t-hafnium oxide
functional: DFT-LDA
remark: doubtful
orientationally averaged effective hole mass (harmonic average): 1.191 m0

tetragonal PbCO4 (space group I41md)
functional: r2SCAN meta-GGA
remark: doubtful: the gap is so narrow that the bands may be inverted
orientationally averaged effective hole mass (harmonic average): 3.751 m0

monoclinic LaHO2 (space group P21/m), -3% biaxial strain in the (001) plane
functional: DFT (PBEsol)
orientationally averaged effective hole mass (harmonic average): 3.076 m0
E_strained − E_unstrained: 12.22 meV per atom
avg. in-plane stress (+ = tension): -4.928 GPa

tetragonal ordered W0.75Mo0.25O3 (space group I4mm)
functional: MS2
remark: doubtful
orientationally averaged effective hole mass (harmonic average): 1.645 m0

ZrPtS2Se2, sheet, +3% uniaxial strain in its plane, at right angles to a shortest lattice vector, other dimensions held
functional: DFT (PBE)
remark: doubtful
orientationally averaged effective hole mass (harmonic average): 0.363 m0

Ag2LiScCl6 (space group Fm-3m), at 6 GPa
functional: TASK
orientationally averaged effective hole mass (harmonic average): 1.194 m0

Si2GeN4 (space group P21/m), +1% uniaxial strain along [100]
functional: GFN1-xTB (tight binding)
orientationally averaged effective hole mass (harmonic average): 2.061 m0
E_strained − E_unstrained: 0.658 meV per atom
σ (uniaxial, tension positive): 1.788 GPa

monoclinic Zn2Mg2SeTe3 (space group Pm), +2% biaxial strain in the (001) plane
functional: PBE+D3
orientationally averaged effective hole mass (harmonic average): 0.337 m0

LiLaSn2O6 (space group Fm-3m)
functional: DFT (PBE)
remark: doubtful
orientationally averaged effective hole mass (harmonic average): 1.228 m0

trigonal Ca2PbF6 (space group P-3m1)
functional: GLLB-SC
orientationally averaged effective hole mass (harmonic average): 2.455 m0

SrSe2 (space group I4/mmm)
functional: WC
remark: doubtful: the gap is so narrow that the bands may be inverted
orientationally averaged effective hole mass (harmonic average): 0.630 m0

Cu2ScAlO4 (space group C2/m), -1% uniaxial strain along [010]
functional: r2SCAN meta-GGA
remark: doubtful
orientationally averaged effective hole mass (harmonic average): 5.016 m0